{"compound": "Zr2Zn", "space_group": "I4/mmm", "system": "(107) surface", "method": "r2SCAN+rVV10", "E_vac − EF [eV]": 3.8}